Relaxed structures from a DFT study of the gas-phase ligand exchange Mo(CH3)Cl4 + Al(CH3)3 → Mo(CH3)2Cl3 + Al(CH3)2Cl

They can include metastable forms and fragments. Learned potentials proposed many of the starting structures.

A free molecule (2 C, 3 Cl, 6 H and 1 Mo atoms, doublet), relaxed in ωB97X-D3(BJ):
12
pbc="F F F"
Mo 0.048 0.586 0.325
C 1.169 0.298 -1.415
H 2.242 0.358 -1.188
H 0.927 -0.721 -1.762
H 0.867 1.023 -2.183
C -1.218 -0.894 1.085
H -1.127 -1.749 0.392
H -0.884 -1.202 2.085
H -2.257 -0.539 1.086
Cl 0.205 2.508 1.388
Cl 1.698 -0.648 1.315
Cl -1.672 0.98 -1.128

The products' complex (1 Al, 4 C, 4 Cl, 12 H and 1 Mo atoms, doublet), relaxed in ωB97X-D3(BJ):
22
pbc="F F F"
Mo -1.252 -0.921 1.356
C 0.139 0.103 2.551
H -0.247 1.044 2.959
H 1.122 0.254 2.09
H 0.205 -0.661 3.349
Cl -1.325 -3.02 2.094
Cl -0.737 1.367 0.182
Cl -2.954 -0.045 2.515
Cl 0.682 -1.607 -0.061
Al 0.979 0.478 -0.982
C 2.666 1.184 -0.321
H 2.784 2.241 -0.614
H 3.518 0.631 -0.753
H 2.765 1.136 0.775
C 0.514 0.365 -2.867
H -0.473 -0.088 -3.051
H 1.259 -0.233 -3.419
H 0.503 1.369 -3.324
C -2.374 -0.856 -0.418
H -2.872 -1.835 -0.286
H -3.119 -0.052 -0.434
H -1.781 -0.853 -1.339

An intermediate (1 Al, 4 C, 4 Cl, 12 H and 1 Mo atoms, doublet), relaxed in ωB97X-D3(BJ):
22
pbc="F F F"
Mo -0.782 0.115 1.984
C -2.344 -0.426 0.687
H -2.533 -1.504 0.602
H -3.153 0.031 1.291
H -2.3 0.052 -0.299
Cl -1.434 -1.464 3.436
Cl -0.263 2.076 0.384
Cl 1.44 0.011 2.587
Cl -1.61 1.88 3.108
Al 0.822 0.608 -0.843
C -0.107 0.295 -2.525
H 0.072 1.139 -3.214
H -1.199 0.193 -2.417
H 0.266 -0.613 -3.029
C 2.748 0.809 -0.72
H 3.096 0.962 0.312
H 3.067 1.684 -1.314
H 3.28 -0.066 -1.133
C 0.135 -1.148 0.353
H 1.231 -1.219 0.195
H -0.004 -1.956 1.093
H -0.426 -1.457 -0.539

The products' complex (1 Al, 4 C, 4 Cl, 12 H and 1 Mo atoms, doublet), relaxed in ωB97X-V:
22
pbc="F F F"
Mo -0.848 0.031 2.144
C -2.478 -0.553 0.933
H -2.597 -1.633 0.765
H -3.294 -0.211 1.602
H -2.525 0 -0.018
Cl -1.462 -1.5 3.652
Cl -0.231 1.986 0.281
Cl 1.397 -0.101 2.705
Cl -1.655 1.938 3.029
Al 0.95 0.752 -1.082
C 0.042 0.313 -2.742
H 0.265 1.075 -3.512
H -1.056 0.273 -2.636
H 0.381 -0.656 -3.149
C 2.864 0.821 -0.789
H 3.117 0.873 0.283
H 3.288 1.721 -1.272
H 3.384 -0.051 -1.224
C -0.006 -1.045 0.428
H 1.086 -0.894 0.274
H -0.038 -2.072 0.837
H -0.582 -1.066 -0.51

The reactants' complex (1 Al, 4 C, 4 Cl, 12 H and 1 Mo atoms, doublet), relaxed in ωB97X-D3(BJ):
22
pbc="F F F"
Mo -0.427 -1.408 -2.299
C -1.092 -2.091 -0.444
H -2.128 -2.425 -0.63
H -0.479 -2.963 -0.177
H -1.068 -1.316 0.328
Cl -1.946 -0.874 -3.844
Cl -0.824 0.715 -1.406
Cl -0.596 -3.586 -2.892
Cl 1.698 -1.137 -2.708
Al 0.388 1.093 0.812
C 1.853 -0.219 0.682
H 2.594 0.034 -0.094
H 2.394 -0.214 1.647
H 1.54 -1.265 0.521
C -1.102 0.686 2.037
H -2.084 0.97 1.621
H -0.974 1.283 2.959
H -1.167 -0.368 2.357
C 0.788 2.975 0.432
H 1.347 3.429 1.271
H 1.41 3.102 -0.47
H -0.125 3.58 0.295
